## TiWS3Se in R3m
DFT (LDA) results
density of states within about 0.2 eV of the Fermi energy: 0.371 states/eV per atom

## Mo₃CrV₈ in C2/m, +1% isotropic strain within the (100) plane
hybrid DFT (HSE06) results
density of states within about 0.4 eV of the Fermi energy: 0.855 states/eV per atom
total energy per atom referenced to zero strain: 2.697 meV/atom
half-trace of the in-plane stress tensor (compression negative): 3.177 GPa

## Sc₃TeS₂ in P3̄m1, under 3 GPa
optPBE-vdW results
density of states within about 0.4 eV of the Fermi energy: 0.591 states/eV per atom

## Sn₂GeZnO₄ in Pm
rVV10 results
E_form: -1.31 eV atom⁻¹

## ordered Cd₀.₆Hg₀.₄S in Imm2, +0.75% isotropic strain within the (001) plane
DFT (PBEsol) results
remark: doubtful: the gap is so narrow that the bands may be inverted
effective mass of electrons: 0.04 m_0

## RuSb₄ in C222₁
r²SCAN+D3(BJ) results
average volume per atom: 25.1 Å^3/atom

## Pd₇Co in Fm3̄m
EAM (force field) results
average volume per atom: 14.3 Å^3/atom

## Au₂Ni in Cmmm
SCAN+rVV10 results
remark: doubtful: it includes the strain energy of another functional's geometry
E_form: 0.10 eV atom⁻¹

## ilmenite TiNiO₃, under 8 GPa
DFT (r2SCAN) results
hole effective mass mh* harmonically averaged over directions: 1.544 m_0
largest local spin magnetic moment μ_spin: 1.628 Bohr magnetons
experimental value: TiNiO3 (R-3) at ambient pressure: ordered moment 2.3 μB (for Ni, neutron diffraction)

## V₂Ag₂MgBaO₈ in P3̄, uniaxial strain ∥ [0001]: +1.6%
PET-OMat-S (machine-learned potential) results
average volume per atom: 14.4 Å^3/atom

## Bi₂CuLiO₂S₂ in P4̄m2
GW (G0W0@r²SCAN) results
theoretical direct band gap: 1.379 eV
median optical transition energy E_med: 5.341 eV

## Sn₃P₄ in P4̄3m, +0.8% isotropic strain within the (111) plane
DFT (PBEsol) results
optical absorption threshold at 10 per micron: 1.450 eV
power reflection coefficient at 589 nm: 48.74 %
RI at 589 nm: 4.780
optical extinction coefficient at a wavelength of 589 nm: 1.971
RI at 193 nm: 0.938
optical extinction coefficient at a wavelength of 193 nm: 2.445

## IrSi₄O₁₀ in P4/ncc
r²SCAN+rVV10 results
hole effective mass mh* harmonically averaged over directions: 3.398 m_0
largest local spin magnetic moment μ_spin: 1.464 Bohr magnetons

## Ni₃Co₄Pt in Pmm2
DFT (r2SCAN) results
min. optical phonon freq. at Γ (imag. as negative): 22.82 cm-1

## AgNi in Pmma, alternating spin-up and spin-down (010) planes
hybrid DFT (HSE06) results
net magnetic moment μ: 0.00 μ_B/atom

## Mo₅Nb₂ in C2/m
DFT (r2SCAN) results
min. Mo–1NN distance: 2.715 Å
d_max from Mo to its first coordination shell: 2.790 Å

## AlSBr in P2₁/m, in the AlSCl lattice
rev-vdW-DF2 results
bulk modulus B0: 28 GPa

## C3Ge3Si2 in R3m
DFT (PBEsol) results
theoretical electronic band gap: 0.00 eV

## Zn₄SSe₂Te in R3m
DFT (r2SCAN) results
average volume per atom: 23.3 Å^3/atom

## Pb₂IrLiO₆ in R3
DFT (LDA) results
theoretical electronic band gap: 0.00 eV

## BaZrPbO5 in C2/c
r²SCAN+rVV10 results
hole effective mass mh* harmonically averaged over directions: 0.738 m_0
median optical transition energy E_med: 6.766 eV

## Ni₂MoZrGe₄ in P4mm
SevenNet-l3i5 (machine-learned potential) results
remark: doubtful: it relaxed to a cell whose proportions differ from the given one's by over 8%
GH: 53.56 GPa
VRH-averaged elastic modulus E: 142.3 GPa
elastic constant C11: 198.4 GPa
elastic constant C12: 103.0 GPa
elastic constant C13: 109.1 GPa
elastic constant C33: 207.8 GPa

## Ni₃CoPt₄Mn in Imm2, under biaxial strain of +3% in the (001) plane, other dimensions fixed
DFT (r2SCAN) results
net magnetic moment μ: 1.06 μ_B/atom

## Ga₂PdCo₂IrMn₂ in P4̄m2
SevenNet-l3i5 (machine-learned potential) results
GH: 22.39 GPa
VRH-averaged elastic modulus E: 64.55 GPa
elastic constant C11: 258.1 GPa
elastic constant C12: 122.1 GPa
elastic constant C13: 176.0 GPa
elastic constant C33: 189.7 GPa